Calculated properties

| formula | functional | remark | result |
|---|---|---|---|
| single Ge adatom on the adsorbate-free W-terminated WC(0001) face | r²SCAN+rVV10 | - | distance to the nearest W atom (at its lowest site) 2.52 Å; height above the clean surface's outermost atom (at its lowest site) 2.02 Å; Bader charge (at its lowest site) -0.32 e; magnitude of its Hirshfeld spin moment (at its lowest site) 0.00 μB |
| individual Al adatom on W(110) at +1.5% (tensile) in-plane biaxial strain | r²SCAN+rVV10 | - | distance to the nearest W atom (at the easiest hop's saddle) 2.55 Å; height above the clean surface's outermost atom (at the easiest hop's saddle) 2.06 Å; Bader charge (at the easiest hop's saddle) 0.74 e; magnitude of its Hirshfeld spin moment (at the easiest hop's saddle) 0.00 μB |
| Co on Mo(110)-supported pseudomorphic bilayer W (one adatom) | r²SCAN+rVV10 | functionals disagree on its spin; the added element's arrangement is assumed | distance to the nearest W atom (at the easiest hop's saddle) 2.40 Å; height above the clean surface's outermost atom (at the easiest hop's saddle) 1.95 Å; Bader charge (at the easiest hop's saddle) -0.12 e; magnitude of its Hirshfeld spin moment (at the easiest hop's saddle) 1.98 μB |